formula & symmetry & system & functional & remark & result & measured \\
\hline
3R-MoTe$_2$ & R3m & ε$_{biax}$ = +3% in the (0001) plane & PBEsol on HSE06 bands with spin–orbit coupling & doubtful & electron mobility at 300 K (mean over directions) 124.5 cm²/(V s); electron mobility at 300 K (in the strained plane, on average) 186.5 cm²/(V s); electron mobility at 300 K (normal to the strained plane) 0.458 cm²/(V s); hole mobility at 300 K (mean over directions) 70.52 cm²/(V s); hole mobility at 300 K (in the strained plane, on average) 97.05 cm²/(V s); hole mobility at 300 K (normal to the strained plane) 17.46 cm²/(V s) & - \\
Ga$_2$S$_3$ & Imm2 & - & PBEsol on HSE06 bands with spin–orbit coupling & - & electron mobility at 300 K (mean over directions) 226.6 cm²/(V s); electron mobility at 300 K (in the strained plane, on average) 221.6 cm²/(V s); electron mobility at 300 K (normal to the strained plane) 236.6 cm²/(V s); hole mobility at 300 K (mean over directions) 12.99 cm²/(V s); hole mobility at 300 K (in the strained plane, on average) 15.93 cm²/(V s); hole mobility at 300 K (normal to the strained plane) 7.115 cm²/(V s) & Ga2S3 (β, P63mc): electron mobility = 30 cm²/(V s) (300 K, n-type) \\
ordered SrSe$_{0.5}$Te$_{0.5}$ & P4/mmm & - & PBEsol on HSE06 bands with spin–orbit coupling & - & electron mobility at 300 K (mean over directions) 50.63 cm²/(V s); electron mobility at 300 K (in the basal plane) 58.38 cm²/(V s); electron mobility at 300 K (along c) 35.12 cm²/(V s) & - \\
ordered Ga$_{0.5}$In$_{0.5}$N & Pmn2$_1$ & - & PBEsol on HSE06 bands with spin–orbit coupling & - & electron mobility at 300 K (mean over directions) 2703 cm²/(V s); hole mobility at 300 K (mean over directions) 75.59 cm²/(V s) & - \\